Q: What does r2SCAN+rVV10 give for an isolated slab with 6 metal-atom layers built from bulk ferroelectric Pca21 Hf0.5Zr0.5O2 in the (001) orientation (polar axis c, Hf and Zr in alternating planes, 1×2 cell, with 2 OH⁻ on the positive face and 2 H⁺ on the negative face, doped with 1 Zn for Hf and 1 O vacancy per 53 Å² cell, dopants in the outermost cation layer at the positive face) (remark: not checked against measurements; the doped film is only metastable)?
A: The average ECN of Zn is 3.8, the avg. bond length (Zn) is 1.966 angstrom, the avg. Zn partial charge (Bader) is 1.26 e, the separation of the closest Zn–V_O pair is 2.29 angstrom and the average change in host bond vectors far from the dopant sites is 0.01 angstrom.